Simulation summary

amorphous 1:4:1 indium-gallium-zinc oxide, In atom (bonded to 5 O and 1 H; to 6 O without the defect; 1.87 Å from the defect) at interstitial H (charge -1; as H on metal; nearest metals Zn at 1.8 Å, In at 1.9 Å, Ga at 2.9 Å, Zn at 2.9 Å and In at 3.1 Å) / HSE06 on r²SCAN geometries (remark: such values missed their lab check, which had only other elements; a learned potential made the glass; usually not the lowest form at this charge) / ¹¹⁵In quadrupole coupling C_Q (eQV_zz/h) -214 MHz
amorphous In-Ga-Zn oxide (In:Ga:Zn = 2:1:3), In atom (with a share of the trapped electrons; neighbours O at 2.10, 2.30, 2.30, 2.39 and 2.43 Å; nearest metal In at 2.73 Å; 1.76 Å from the defect) at an O vacancy with one H 2.2 Å away (charge -1; as H on metal; the missing O was bonded to 1 Ga and 2 Zn; the metals nearest to the vacant site are In at 1.6 Å, In at 1.8 Å, Ga at 2.5 Å, Zn at 2.6 Å and Zn at 3.2 Å) / HSE06 on r²SCAN geometries (remark: such values missed their lab check, which had only other elements; a learned potential made the glass; the structure isn't a minimum in HSE06; metals trap two of the electrons, and in HSE06 such forms are almost never as stable as charge +1; includes a lasting rearrangement of the glass) / ¹¹⁵In quadrupole coupling C_Q (eQV_zz/h) -449 MHz / EFG tensor asymmetry 0.26
rearranged form of amorphous InGaZnO4 with OH, then modified (OH replaced by Cl: 3.4 per nm²), recoil ejection of InCl from the surface, kick along the outward normal to the group InCl as a whole, which has 4 In-O bonds to the surface and whose In lies 1.89 Å below the highest atom, 1.16 nm² cell at 0 K, one trajectory after a recoil of 14.02 eV / r²SCAN molecular dynamics (remark: a learned potential made the glass) / increase in potential energy at t = 122.8 fs 9.54 eV / increase in potential energy at t = 157.3 fs 9.85 eV / increase in potential energy at t = 196.3 fs 9.93 eV
amorphous Ga-Zn oxide (Ga:Zn = 1:2), Ga atom (bonded to 4 O; 3.16 Å from the defect) at an O vacancy (charge +2; the missing O was bonded to 1 Ga and 3 Zn; nearest metals Zn at 2.5 Å, Zn at 2.7 Å, Zn at 2.8 Å, Zn at 2.9 Å and Ga at 3.0 Å) / HSE06 on r²SCAN geometries (remark: such values missed their lab check; a learned potential made the glass; includes a lasting rearrangement of the glass) / ⁷¹Ga quadrupolar coupling constant C_Q -9.0 MHz